{"compound": "Y3TaO7", "space_group": "P-1", "system": "P substituting for O (site 1 of 7), 1 in 28", "method": "DFT (PBEsol)", "net μ_spin per cell [μ_B]": 1, "largest local spin magnetic moment μ_spin [μ_B]": 0.447}
{"compound": "NiTa2O6", "space_group": "P42/mnm", "system": "Mg substituting for Ta, 1 in 8", "method": "DFT (PBEsol)", "net μ_spin per cell [μ_B]": 5, "largest local spin magnetic moment μ_spin [μ_B]": 1.193}